Crystal, Theory, Remark, Binding energy (positive if they attract) (between neutral defects) [eV]
paired Nb_W and P_S substitutionals at adjacent sites in free-standing monolayer 2H-WS₂, rev-vdW-DF2, not checked against measurements, 0.02
vacancy of Sn beside an adatom of H in free-standing monolayer 1T-SnS2, rev-vdW-DF2, not checked against measurements, 1.31